DFT-PBEsol predicts that Mo-site In in α-moly disilicide (I4/mmm) (remark: not checked against measurements) has a relaxation volume of 11.1 Å3, a formation energy sensitivity to equibiaxial tensile strain in the (001) plane, ∂E_form/∂ε of -312 meV/% and a dE_f/dε (uniaxial stress ∥ [100], tensile ε > 0) of -116 meV/%. r2SCAN+rVV10 predicts that a free-standing (100) slab of monoclinic (P21/c) Hf₀.₅Zr₀.₅O₂ with 6 cation layers (4 H₂O adsorbed on each side of the slab per 27 Å² cell, alternating Hf and Zr cation planes) (remark: not checked against measurements; some molecules are loosely bound and turn easily; sensitive to the arrangement of H) has a mean cation q_Bader (cation layer 1 from the higher-E_vac face) of 2.68 e, a mean cation q_Bader (cation layer 2 from the higher-E_vac face) of 2.67 e, a mean cation q_Bader (cation layer 3 from the higher-E_vac face) of 2.66 e, a mean cation q_Bader (cation layer 4 from the higher-E_vac face) of 2.66 e, a mean cation q_Bader (cation layer 5 from the higher-E_vac face) of 2.67 e and a mean cation q_Bader (cation layer 6 from the higher-E_vac face) of 2.67 e. PBEsol on r2SCAN+rVV10 geometries predicts that rutile TiO2 with 2 Te for Ti in 8 formula units (one quasi-random cell, stress-free, space group Cm, the ideal rutile cell's axes a ≤ b) (remark: not checked against measurements) has a mean Born effective charge Z*aa of Ti of 5.93 e, an average Born effective charge of Ti along the b axis of 5.93 e, an average Born effective charge of Ti along the c axis of 7.20 e, a mean Born effective charge Z*aa of Te of 5.85 e, an average Born effective charge of Te along the b axis of 5.85 e and an average Born effective charge of Te along the c axis of 6.90 e. rev-vdW-DF2 gives Zn adatom layer on the (111) face of copper (supercell area of 0.9 nm²) (remark: lies above a mixture of thinner and denser layers in rev-vdW-DF2) a work function at an adsorbate density of 4.4 nm⁻² of 4.51 eV, a Δq_Bader per adsorbate (mean, negative for electron gain) at 4.4 nm⁻² of 0.11 e, a work function at an adsorbate density of 6.7 nm⁻² of 4.46 eV, a Δq_Bader per adsorbate (mean, negative for electron gain) at 6.7 nm⁻² of 0.10 e, a work function at an adsorbate density of 8.9 nm⁻² of 4.52 eV and a Δq_Bader per adsorbate (mean, negative for electron gain) at 8.9 nm⁻² of 0.07 e.